Simulation summary

- Ta2MoPt5 (space group Cmmm): DFT-r2SCAN density of states N(E) averaged over approximately EF ± 0.4 eV 0.556 states/eV per atom, mixing energy relative to Mo3Pt5 and Ta3Pt5 in the Cmmm structure -117.7 meV atom⁻¹
- WGe2 (space group I4/mmm), Ag substituting for W, 1 in 9: DFT-PBEsol density of states N(E) averaged over approximately EF ± 0.4 eV 0.248 states/eV per atom
- Mg2YSnN (space group P4/mmm), neutral magnesium-on-tin antisite defect (MgSn), 30-atom host supercell: DFT-PBEsol density of states N(E) averaged over approximately EF ± 0.4 eV 0.175 states/eV per atom
- Na16Ba6N (space group Im-3m), neutral missing sodium atom (VNa) (6-fold site), 46-atom host supercell: DFT-r2SCAN density of states N(E) averaged over approximately EF ± 0.4 eV 0.752 states/eV per atom
- TaWN (space group P31m): DFT-HSE06 density of states N(E) averaged over approximately EF ± 0.4 eV 0.326 states/eV per atom
- Nb2Rh3Zn (space group P4/mmm): DFT-HSE06 density of states N(E) averaged over approximately EF ± 0.4 eV 0.634 states/eV per atom
- TiMoReS6, sheet: optB88-vdW density of states N(E) averaged over approximately EF ± 0.4 eV 0.184 states/eV per atom
- TaPt3S4Se4 (space group P3m1), I substituting for S (site 4 of 4), 1 in 12: r2SCAN+D3(BJ) density of states N(E) averaged over approximately EF ± 0.4 eV 0.200 states/eV per atom
- Mg3TiRh4 (space group P4/mmm), neutral missing rhodium atom (VRh), 32-atom host supercell: DFT (LDA) density of states N(E) averaged over approximately EF ± 0.4 eV 0.415 states/eV per atom
- Ba2Nb5O9 (space group P4/mmm): r2SCAN+SOC density of states N(E) averaged over approximately EF ± 0.4 eV 0.175 states/eV per atom
- La3S4 (space group I-43d): DFT-PBEsol (remark: doubtful: the average over energy may be far from the value at the Fermi level itself, and can even change the other way) density of states N(E) averaged over approximately EF ± 0.4 eV 0.645 states/eV per atom
- Ba2Mg3Si4 (space group P-1): DFT-HSE06 density of states N(E) averaged over approximately EF ± 0.4 eV 0.210 states/eV per atom
- K3TiNb2O9 (space group P-3m1), neutral missing oxygen atom (VO) (next to 2 Nb), 30-atom host supercell: DFT-r2SCAN density of states N(E) averaged over approximately EF ± 0.4 eV 0.000 states/eV per atom
- MgSc2Ir (space group Fm-3m), manganese incorporated on the scandium sublattice (MnSc), substituted fraction x = 1/16: DFT-r2SCAN density of states N(E) averaged over approximately EF ± 0.4 eV 0.651 states/eV per atom, spin polarization ratio near the Fermi energy 3.29 %, net spin magnetisation per cell 4.176 Bohr magnetons, largest atomic spin magnetic moment 4.127 Bohr magnetons
- CaAl2Si2 (space group P63/mmc), Ge substituting for Si, 1 in 12: DFT-PBEsol density of states N(E) averaged over approximately EF ± 0.4 eV 0.214 states/eV per atom
- rock-salt GaTe (space group Fm-3m): r2SCAN+D3(BJ)-ATM+SOC density of states N(E) averaged over approximately EF ± 0.4 eV 0.375 states/eV per atom
- Mg4AlSn (space group P4/mmm), mercury incorporated on the aluminum sublattice (HgAl), substituted fraction x = 1/4: OFR2 density of states N(E) averaged over approximately EF ± 0.4 eV 0.327 states/eV per atom
- SnSi5C2Ge4 (space group P3m1): DFT (LDA) density of states N(E) averaged over approximately EF ± 0.4 eV 0.100 states/eV per atom
- CuSbSe (space group P2_13), manganese incorporated on the copper sublattice (MnCu), with 25% manganese: DFT-r2SCAN density of states N(E) averaged over approximately EF ± 0.4 eV 0.401 states/eV per atom, spin polarization ratio near the Fermi energy -26.39 %, net spin magnetisation per cell 2.794 Bohr magnetons, largest atomic spin magnetic moment 3.574 Bohr magnetons
- Ti2Ta5Nb (space group I4/mmm), neutral tantalum-on-niobium antisite defect (TaNb), 32-atom host supercell: r2SCAN+SOC density of states N(E) averaged over approximately EF ± 0.4 eV 1.435 states/eV per atom
- 4Hb-tantalum disulfide, gadolinium incorporated on the tantalum sublattice (GdTa) (site 1 of 2), substituted fraction x = 1/12: OFR2 density of states N(E) averaged over approximately EF ± 0.4 eV 0.511 states/eV per atom, spin polarization ratio near the Fermi energy -5.03 %, net spin magnetisation per cell 9 Bohr magnetons, largest atomic spin magnetic moment 6.645 Bohr magnetons
- V6IrGa (space group Pm-3), neutral missing gallium atom (Va_Ga), 32-atom host supercell: HSEsol density of states N(E) averaged over approximately EF ± 0.4 eV 0.680 states/eV per atom
- Hf5TaRu6 (space group Immm): vdW-DF-cx density of states N(E) averaged over approximately EF ± 0.4 eV 0.487 states/eV per atom
- MgPt6Al (space group P4/mmm), neutral Pt-on-Al antisite, 32-atom cell: DFT-r2SCAN density of states N(E) averaged over approximately EF ± 0.4 eV 0.771 states/eV per atom
- CaLaIr (space group Pnma), neutral missing lanthanum atom (VLa), 24-atom host supercell: rev-vdW-DF2 density of states N(E) averaged over approximately EF ± 0.4 eV 0.618 states/eV per atom
- BaAuAl6 (space group P4/mmm), neutral Al vacancy (5-fold site), 32-atom cell: HISS density of states N(E) averaged over approximately EF ± 0.4 eV 0.228 states/eV per atom
- Cu2ZnO4 (space group R3m), aluminum incorporated on the zinc sublattice (AlZn) (6-fold site), substituted fraction x = 1/4: DFT-r2SCAN density of states N(E) averaged over approximately EF ± 0.4 eV 0.744 states/eV per atom
- B20 NiSi (space group P213): optB88-vdW density of states N(E) averaged over approximately EF ± 0.4 eV 0.346 states/eV per atom
- TiSi2 (titanium disilicide) (space group P3_212), lithium incorporated on the silicon sublattice (LiSi), substituted fraction x = 1/18: HSE03 density of states N(E) averaged over approximately EF ± 0.4 eV 0.384 states/eV per atom
- Mo5Ge3 (space group C2/c): DFT-HSE06 density of states N(E) averaged over approximately EF ± 0.4 eV 0.493 states/eV per atom
- Hf5Co2Au (space group I4/mcm): DFT-r2SCAN density of states N(E) averaged over approximately EF ± 0.4 eV 0.862 states/eV per atom
- HfTaAl4 (space group F-43m), neutral missing hafnium atom (VHf), 48-atom host supercell: optPBE-vdW density of states N(E) averaged over approximately EF ± 0.4 eV 0.416 states/eV per atom